Calculated properties

## tetragonal Ca3BN3 [P4/mmm], (110) facet, 5.1 Å film
LDA results
calculated band gap: 0.87 eV

## orthorhombic dicalcium lead tetraoxide [Pbam], (010) facet, 14.6 Å film
MS2 results
CBM depth below vacuum: 3.24 eV

## Mg2HgZnSe4 [Cm], (010) surface, 6.3 Å film
PBEsol results
ionization potential: 5.88 eV

## hexagonal molybdenum monocarbide [P63/mmc]
PBE results
calculated band gap: 0.00 eV
measured: MoC (phase not stated): band gap 0 eV (a metal, no gap)

## orthorhombic Ir7Pt [Cmmm], Ga-on-Pt substitution, 1 in 4
r²SCAN results
average DOS within approximately ±0.4 eV of the Fermi level: 0.955 states/eV per atom

## Si6CGe5 [P3m1]
GFN1-xTB (tight binding) results
average DOS within approximately ±0.4 eV of the Fermi level: 0.095 states/eV per atom

## hexagonal VPBr [P63mc], 2D sheet, 3 layers
PBE+D3(BJ) results
net spin moment: 0.14 Bohr magnetons per atom

## beta-plumbous fluoride, (111) facet, 6.8 Å film
PBEsol results
ionization potential: 6.49 eV